{"formula": "ordered Sc0.6In0.4N", "sg": "#164", "xc": "r2SCAN meta-GGA", "crystallographic density D_x [g/cc]": 6.08, "decomposition energy ΔE_d (compound minus competing phases) [meV per atom]": 78, "cohesive energy [eV per atom]": 5.35}
{"formula": "Zr5TiN2", "sg": "Pmma", "case": "no spin", "xc": "r2SCAN meta-GGA", "crystallographic density D_x [g/cc]": 6.35, "cohesive energy [eV per atom]": 6.39, "density of states at the Fermi energy [per eV per atom]": 0.502}
{"formula": "LaPt", "sg": "P63/mmc", "xc": "r2SCAN meta-GGA", "crystallographic density D_x [g/cc]": 10.42, "cohesive energy [eV per atom]": 6.02, "density of states at the Fermi energy [per eV per atom]": 0.574}
{"formula": "YCuAlP", "sg": "#129", "xc": "r2SCAN+rVV10", "crystallographic density D_x [g/cc]": 4.83, "decomposition energy ΔE_d (compound minus competing phases) [meV per atom]": 61, "cohesive energy [eV per atom]": 4.94, "density of states at the Fermi energy [per eV per atom]": 0.18}
{"formula": "Ti2V3P5", "sg": "#194", "case": "ISPIN = 1", "xc": "r2SCAN+rVV10", "crystallographic density D_x [g/cc]": 4.72, "cohesive energy [eV per atom]": 5.24, "density of states at the Fermi energy [per eV per atom]": 0.805}
{"formula": "Au2RuO3", "sg": "#6", "xc": "r2SCAN meta-GGA", "crystallographic density D_x [g/cc]": 10.43, "decomposition energy ΔE_d (compound minus competing phases) [meV per atom]": 48, "cohesive energy [eV per atom]": 4.20, "density of states at the Fermi energy [per eV per atom]": 0.27}
{"formula": "In2Al", "sg": "#2", "xc": "r2SCAN meta-GGA", "crystallographic density D_x [g/cc]": 6.13, "cohesive energy [eV per atom]": 2.79, "density of states at the Fermi energy [per eV per atom]": 0.40}
{"formula": "CaBiFeO4", "sg": "#61", "xc": "r2SCAN+U", "crystallographic density D_x [g/cc]": 5.49, "decomposition energy ΔE_d (compound minus competing phases) [meV per atom]": 6}
{"formula": "MgMo2O4", "sg": "#46", "xc": "r2SCAN+U", "crystallographic density D_x [g/cc]": 5.51}
{"formula": "Tl2InTaS5", "sg": "#9", "xc": "r2SCAN meta-GGA", "crystallographic density D_x [g/cc]": 6.10, "decomposition energy ΔE_d (compound minus competing phases) [meV per atom]": 55, "cohesive energy [eV per atom]": 4.05}
{"formula": "alluaudite-type Na2MnFe2(PO4)3", "xc": "r2SCAN+U", "crystallographic density D_x [g/cc]": 3.72, "decomposition energy ΔE_d (compound minus competing phases) [meV per atom]": -3}
{"formula": "GaP3N6", "sg": "P212121", "xc": "r2SCAN+rVV10", "crystallographic density D_x [g/cc]": 3.74, "decomposition energy ΔE_d (compound minus competing phases) [meV per atom]": -65, "cohesive energy [eV per atom]": 4.82}